Calculated properties

r2SCAN with HSE06 band edges predicts that a substitutional Eu impurity at the Tm site in double perovskite Ba₂TmNbO₆ has a number of unpaired electrons outside 4f shells in charge state +2 of 4, a number of unpaired electrons outside 4f shells in charge state +1 of 5, a number of unpaired electrons outside 4f shells in charge state 0 of 6 and a number of unpaired electrons outside 4f shells in charge state -1 of 7.
r2SCAN+rVV10 gives La₂Ir (P-3m1, no. 164) a volume per atom of 34.5 Å^3/atom.
r2SCAN+rVV10 with HSE06 band edges predicts that interstitial H in W7MoSe16 (P-6m2) has a free-to-bound emission linewidth at room temperature (hole capture in charge state 0) of 0.19 eV.
DFT (r2SCAN) predicts that a neutral Mo-site vacancy in C15 ZrMo₂ (Mo-rich) has a formation energy before geometry optimization of 3.85 eV and a change in total magnetic moment of 0.0 μB.
r2SCAN+rVV10 with HSE06 band edges gives Ba on In's site in zinc-blende InP (F-43m) (in the growth that favours it most) a defect formation energy ΔHD,q (q = +1, EF = EV) of 2.56 eV, a defect formation energy ΔHD,q (q = 0, EF = EV) of 2.98 eV and a defect formation energy ΔHD,q (q = -1, EF = EV) of 3.78 eV.
r2SCAN+rVV10 with HSE06 band edges predicts that a Ca-on-In antisite defect in Ca₃In₂As₄ (Pnnm, no. 58) (growth conditions most conducive to defect formation) has a formation energy (EF = Eg/2) of 0.55 eV.
hybrid DFT (HSE06) predicts that interstitial Ba in witherite (BaCO3) (Pnma) (remark: further charges may be stable) has a trap level Et − Ev (+2/0) of 4.94 eV and a trap depth Ec − Et (+2/0) of 1.33 eV.
r2SCAN+rVV10 gives BiPdTe (111) (P2₁3, no. 198) (terminated by half a layer of Bi over Te) a WF of 4.40 eV.
r2SCAN with HSE06 band edges predicts that H in an interstitial position in scheelite-type CaZnF₄ (growth conditions most conducive to defect formation) has a defect formation energy ΔHD,q (q = +1, EF = EV) of -3.34 eV and a defect formation energy ΔHD,q (q = -1, EF = EV) of 7.46 eV.
DFT (r2SCAN) gives a random solid solution of (AgₓCu₁₋ₓ)₂CdSiS₄ (x = 0.125) (Pmn2₁, no. 31) a formation enthalpy of -0.63 eV per atom.
DFT (r2SCAN) gives SrCo₂Al₉ (10-10) (P6/mmm, no. 191) (terminated by half a layer of SrAl over 2 Al) an outward relaxation of surface Sr atoms relative to the slab center of -0.46 Å and an outward relaxation of surface Al atoms relative to the slab center of 0.11 Å.
r2SCAN+rVV10 gives Sr₂MnSb₂ (101) (Pnma, no. 62) (terminated by 2 Sr over 2 Mn, 2 Sr, Sb, 2 Sb, 2 Sr, 2 Sb, Sr₂Sb₂, SrSb₂ and MnSb₃, from the bulk band edges) an EA of 1.97 eV.
r2SCAN+rVV10 gives a neutral O-site vacancy in SnO (tin monoxide) (Cmce, no. 64) (O-rich) (remark: Another defect let the crystal relax to a form that is 35 meV per atom lower, so the crystal is unstable at 0 K, and these numbers are for the undistorted form) a formation energy before geometry optimization of 4.11 eV and a change in total magnetic moment of 0.0 μB.
r2SCAN with HSE06 band edges gives a substitutional F impurity at the O site in tetragonal lithium metaborate (growth conditions most conducive to defect formation) (remark: further charges may be stable) a formation energy (EF = Eg/2) of 1.70 eV.
r2SCAN with HSE06 band edges predicts that a substitutional Mg impurity at the Y site in Y₂WO₆ (yttrium oxytungstate) (P2₁2₁2₁, no. 19) (Wyckoff site 4a, x = 0.02, y = 0.1, z = 0.47) has a trap level Et − Ev (0/−1) of 1.32 eV and a trap depth Ec − Et (0/−1) of 3.66 eV.
DFT (r2SCAN) predicts that HfTi₂N (100) (Cmmm, no. 65) (terminated by HfTi₂N over HfTi₂N) has a WF of 4.25 eV.
hybrid DFT (HSE06) predicts that CdInAsS (01-18) (R3m, no. 160) (terminated by CdInAsS over CdInAsS, from the bulk band edges) has an IP of 5.61 eV.
DFT (r2SCAN) predicts that the (001) surface of Ba3SrIr2O9 (C2/c) (ending in half a plane of BaO over O and Ir) has a WF of 3.79 eV.
r2SCAN with HSE06 band edges predicts that a substitutional F impurity at the O site in Bi₂Mg₄O₉ (P-3c1, no. 165) (defect at 6f (0.3, 0, 0.25), referenced to the host's decomposition phases) (remark: further charges may be stable) has a defect formation energy ΔHD,q (q = +1, EF = EV) of -1.29 eV.
DFT (r2SCAN) predicts that a random alloy of V0.733Ni0.267B (Cmcm) has a ΔE_mix of 91.7 meV/atom, an interaction parameter Ω of 0.937 eV per shared site, a mass density of 6.04 g/cm³ and a relative volume of mixing ΔV_mix/V_Vegard of 1.1 %.
r2SCAN+rVV10 with HSE06 band edges gives a C-site vacancy in C₃H₄BN₂Cl₃ (P-1, no. 2) (on the 2i (0.3, 0.74, 0.8) site) a trap level Et − Ev (0/−1) of 3.51 eV, a trap depth Ec − Et (0/−1) of 2.18 eV, a trap level Et − Ev (−1/−2) of 5.37 eV and a trap depth Ec − Et (−1/−2) of 0.33 eV.
r2SCAN with HSE06 band edges gives a substitutional F impurity at the Se site in RuPSe (P2₁/c, no. 14) (growth conditions most conducive to defect formation) a formation energy (EF = Eg/2) of 2.08 eV.
DD-RSH-CAM gives a Se-site vacancy in Mg₂Cd₂Te₃Se (C2, no. 5) a trap level Et − Ev (+2/0) of 1.49 eV, a trap depth Ec − Et (+2/0) of 1.38 eV, a trap level Et − Ev (0/−1) of 2.75 eV, a trap depth Ec − Et (0/−1) of 0.12 eV, a trap level Et − Ev (−1/−2) of 2.85 eV and a trap depth Ec − Et (−1/−2) of 0.03 eV.
hybrid DFT (HSE06) predicts that a S-on-Al antisite defect in ZnAl₂S₄ (zinc thioaluminate) (Fd-3m, no. 227) has a trap level Et − Ev (+1/0) of 1.86 eV, a trap depth Ec − Et (+1/0) of 1.57 eV, a trap level Et − Ev (0/−1) of 2.15 eV and a trap depth Ec − Et (0/−1) of 1.29 eV.